With r²SCAN+U, we obtain for Fe$_2$Sc$_2$O$_7$ [Fd$\bar{3}$m, #227] a mean phonon frequency (Fe) of 289 cm-1, a mean phonon frequency (Sc) of 195 cm-1 and a mean phonon frequency (O) of 389 cm-1.